Formula	Case	Method	Remark	Average length of the stretching bonds [Å]	Cartesian IFC between the bonded atoms in the bond direction [eV/Å²]	H···O hydrogen-bond length [Å]
a-SiO2 with 4.1 surface OH sites per nm²	band of the O-H stretch of hydrogen-bonded OH bonded to Si (the higher in wavenumber of 2 such; one mode per cell) at the reacting site before the step O-H* + SiMe3(NEt2) → O-SiMe2(NEt2)* + CH4, 1.5 nm² per periodic cell	r2SCAN+rVV10	one small patch, and a learned potential made the glass	0.972	44.4	1.90